First-principles data

r2SCAN+rVV10 predicts that polar orthorhombic (Pca21) HfO₂ ((011) film, +3% biaxial strain, lowest-barrier unconstrained switching path found, 32 f.u.) has a V‡ per cation site of 34.12 Å³ and a computed band gap E_g (at the transition state) of 4.9 eV.